Crystal & Symmetry & Case & Functional & Remark & Result \\
\hline
Sn3Ge3N8 & Pm & - & SevenNet-l3i5+D3(BJ) (machine-learned potential) & - & VRH shear modulus G 40.80 GPa; Young's modulus (Voigt–Reuss–Hill average) 107.6 GPa \\
rhombohedral Bi & - & +3% shear, axes [1-100] and [0001] & revPBE+D3(BJ) & doubtful: the k-mesh, or the interpolation on it, may be too coarse & electronic density of states near the Fermi level (within about 0.2 eV) 0.067 states/eV per atom \\
Fe6CoPd & Amm2 & - & PW91 & - & electronic density of states near the Fermi level (within about 0.2 eV) 0.777 states/eV per atom; spin polarisation near the Fermi level -50.46 %; largest local spin magnetic moment μ_spin 2.717 μB \\
Cu2AlGaO4 & P-3m1 & - & DFT (PBE) & without LO-TO splitting & ω_max(Γ) 747 1/cm \\
rock-salt CaS & Fm-3m & +1.5% biaxial strain in the (001) plane, other dimensions held & PBE+D3 & doubtful & m_e* 0.43 m0 \\
Sc2Hf3C4N & R3m & - & DFT (PBEsol) & - & formation enthalpy -1.05 eV atom⁻¹ \\
Cd4HgS2Te3 & Cm & biaxial ε_∥ = -2%, (100) plane & MACE-MPA-0 (machine-learned potential) & - & E_strain 4.711 meV per atom; mean in-plane stress σ_∥ (positive = tensile) -1.170 GPa \\
Li4MnTe3O12 & P2 & - & PBE+U & - & atomic volume 11.4 Å3/atom \\
InAlPCl & R3m & on the lattice of AuAlPCl & vdW-DF-cx & - & calculated bandgap 0.00 eV \\
Fe3MnPtNi & P4mm & biaxial ε_∥ = -2.25%, (001) plane & PET-OMat-S (machine-learned potential) & - & atomic volume 11.4 Å3/atom \\
γ-WO3 & - & +1.2% shear, axes [010] and [100] & PET-OMAD-S (machine-learned potential) & doubtful: the cells may differ in a second way, such as a distortion that only some of them made, so their differences needn't come from the stated change & E_strain 2.314 meV per atom; shear component of the stress tensor 0.864 GPa \\
LuBiAl2O6 & R3 & +1.2% biaxial strain in the (0001) plane & mBJ & - & m_e* 0.50 m0 \\